Calculated properties

Within r²SCAN, Zr4NbFe5 in P4/mmm is found to have a maximum spin moment within an atomic sphere of 1.68 μ_B.
Within HSE06, BaMnSn2Se4 in #63 is found to have a calculated energy band gap of 0.93 eV.
NiOF3 in #2 was studied in r²SCAN+U+rVV10, where its elastic constant C45 equals 0.1 GPa, its elastic constant C46 equals 9.6 GPa and its elastic constant C56 equals 5.2 GPa.
Within r²SCAN, Ce2SbO2 in I4/mmm is found to have an interband part of Im ε(ω) at a photon energy of 0.5 eV of 8.7, an interband part of Im ε(ω) at a photon energy of 0.75 eV of 9.9, an interband part of Im ε(ω) at a photon energy of 1 eV of 7.0, an interband part of Im ε(ω) at a photon energy of 1.25 eV of 7.0, an interband part of Im ε(ω) at a photon energy of 1.5 eV of 8.8 and an interband part of Im ε(ω) at a photon energy of 2 eV of 7.3.
Ca6Pd5Sn in Immm was studied in r²SCAN (remark: metallic, and in good metals electrons carry most of the heat), where its B/G equals 3.77, its longitudinal speed of sound equals 3.76 km/s, its vt equals 1.66 km/s, its Debye sound velocity vD equals 1.88 km/s, its characteristic Debye temperature Θ equals 198 K and its minimum phonon thermal conductivity equals 0.49 W m-1 K-1.
Within r²SCAN+U, ErMn2O5 in Pbam is found to have a nearest-neighbour bond length d(Mn–O) of 1.86 Å and a nearest-neighbour bond length d(Er–O) of 2.30 Å.
Within r²SCAN, Pd8Ga2Ge in #71 is found to have an unscreened Drude plasma energy of 4.76 eV, a minimum unscreened plasma energy over polarizations of 4.43 eV, a plasmonic FOM (−Re ε/Im ε) at 633 nm of 0.35, a solar absorptance αs (opaque) of 35 %, a VLT (10 nm film) of 23 % and a hyperbolic window width of 0.00 eV.
Nb2VS4 in #12 was studied in HSE06, where its calculated energy band gap equals 0.00 eV.
Within r²SCAN, TaNiIrPt in I-4m2 is found to have a DOS(EF) of 0.64 per eV per atom.
Within r²SCAN+rVV10, HgCd3S4 in P-43m is found to have an electron effective mass of 0.13 m_0.
Sr2Mg4GaSn3 in #115 was studied in r²SCAN, where its mean atoms-in-molecules (AIM) charge on Sr equals 1.38 e, its mean atoms-in-molecules (AIM) charge on Mg equals 1.44 e, its mean atoms-in-molecules (AIM) charge on Ga equals -1.32 e and its mean atoms-in-molecules (AIM) charge on Sn equals -2.41 e.
Within r²SCAN+rVV10, RbLiZrTe3 in #11 is found to have an electron effective mass of 0.79 m_0.